SiO2 on the polar faces of 4H-SiC, O atom (bonded to 3 Si at 1.74 to 1.81 Å; 4.7 Å from the defect's centre; 5.6 Å into the amorphous SiO2 from the interface at the C face (000-1) of 4H-SiC) at an O vacancy (charge +2; 2.5 Å into the amorphous SiO2 from the interface at the C face (000-1) of 4H-SiC) in a stack | HSE06 ΔSCF (remark: atoms' shifts narrowly missed their lab check; one small model of the interface; atoms move off their sites; not converged with the cell's size) | O 1s XPS peak shift toward higher binding energy from the average position inside the amorphous SiO₂ before the defect is introduced 2.98 eV
pristine (111) facet of Ir, ordered monolayer of the carboxylic acid C12H24O2 (R-COOH → RCOO* + ½ H2, R = undecyl), 5.24 molecules/nm², 1 per cell | rev-vdW-DF2 (remark: this kind of calculation missed its lab check; such tilts were far too large) | tilt angle of the tails relative to the surface normal 14 deg
iridium monosilicide (No. 62), Pt diffusion by exchange with a vacancy, Ir-site species + V_Ir pair, cell setting b < a < c, chemical-potential range cut off by elemental precipitation or spontaneous vacancies, stability against other compounds not imposed | r2SCAN (remark: this method missed its lab check; an upper bound; diffusion in real samples may be far faster) | Ir-rich activation energy for diffusion via equilibrium vacancies 4.88 eV | Si-rich activation energy for diffusion via equilibrium vacancies 3.42 eV
hafnium diboride (No. 191), interstitial Co | RPBE on r2SCAN geometries (remark: not checked against measurements; may not be converged with the cell's size; it pushes an atom of B off its site) | E_sol(Co) vs. bulk Co 6.27 eV
the reaction Ni(CH3N(CH2)CH2CH2N(CH3)CH3)* → Ni* + CH3N(CH2)CH2CH2N(CH3)CH3* on Al-terminated Ni2Al3(10-11) | r2SCAN+rVV10//rev-vdW-DF2 (remark: this method puts whole depositions too far uphill) | reaction energy with each species adsorbed separately 0.12 eV
interstitially incorporated Ge close to where the HfO₂/SiO₂ stack meets a strained Si₀.₇₅Ge₀.₂₅(001) layer pseudomorphic to Si, 2.3 Å into the amorphous SiO2 from interface 4, the lower (001) face of Si0.75Ge0.25 against SiO2, bonded to 3 O at charge +2, bonded to 1 H + 1 O + 1 Si at charge 0 | HSE06 (remark: one site in one model; the defect moves or rebonds away from this site; this method missed its lab check) | effective correlation energy U_eff at charge state +1 -0.69 eV
pristine Mo(110) slab, band of the antisymmetric deformation of CH3 bonded to Si (2 modes per cell) at the reacting site after the step SiMe3(NMe2) → SiMe3* + NMe2*, 1.1 nm² surface cell | r2SCAN+rVV10 (remark: such values missed their lab check in r2SCAN+rVV10; the product may have lower forms) | harmonic wavenumber of the lowest mode in the band 1426 1/cm | highest harmonic normal-mode frequency within the band 1438 1/cm
hydrogen transfer to the surface (AlH(CH₃)₂* → Al(CH₃)₂* + H*) on θ-CuAl₂(001) with Al termination and an initial I adatom density of 6.8 nm⁻², supercell area of 1.46 nm² | RPBE//rev-vdW-DF2 (remark: this method puts whole depositions too far uphill; the surface itself rearranges; an adsorbed state may be short-lived) | reaction energy with each species adsorbed separately -0.70 eV